First-principles data

Calculations on the LuCoH3(100) surface [Cmcm] (5.3 Å thick film) with r2SCAN+rVV10 yield a density of states within about 0.2 eV of the Fermi level of 0.188 states/eV per atom and a largest spin moment on one atom of 1.322 μB.
Calculations on the ZrCoGe(001) surface [Pnma] (14.3 Å thick film) with SOGGA yield a density of states within about 0.2 eV of the Fermi level of 0.889 states/eV per atom.
With HSE06, we obtain for the (100) surface of RbKBi2O4 [C2] (6.5 Å film) an electron affinity of 1.86 eV.
Calculations on Sc2NiGa [P4/mmm] with PET-OMat-S (machine-learned potential) yield a volume of 17.4 Å³/atom.